| Compound | Symmetry | Case | Theory | Remark | Substitution energy [eV] |
|---|---|---|---|---|---|
| half-Heusler TiPtGe | F-43m | Co substituting for Pt, 1 in 8 | GGA-PBEsol | doubtful: it includes the strain energy of another functional's geometry | 1.06 |
| ordered Si₀.₅Ge₀.₅ | I4̄m2, #119 | Si-site In (next to 2 Ge and 2 Si), 1-in-15 replacement | SCAN | doubtful: it includes the strain energy of another functional's geometry | 0.94 |
| GaAl | R-3m | Pb substituting for Ga, 1 in 25 | PBE+D3 | doubtful: it includes the strain energy of another functional's geometry | 0.99 |
| hcp metallic lithium | - | substitutional W, 1-in-48 replacement | BLYP | - | 3.07 |
| ordered HfSe₀.₇₅Te₁.₂₅ | P3m1, #156 | Te-site I (site 1 of 5), 1-in-15 replacement | PBE+D3(BJ) | - | -0.46 |
| Ge7Si3 | Cm | B substituting for Si (site 1 of 3), 1 in 9 | GGA-PBEsol | doubtful | 0.88 |
| ordered Ge₁.₅Si₁.₅N₄ | R3̄m, #166 | N-site C (next to 2 Ge and 2 Si), 1-in-16 replacement | GGA-PBEsol | - | 3.69 |
| ordered W₀.₁₂₅Mo₀.₈₇₅N | Pmm2, #25 | Mo-site Ta (site 3 of 5), 1-in-14 replacement | PET-MAD-S 1.6 (machine-learned potential) | - | -1.32 |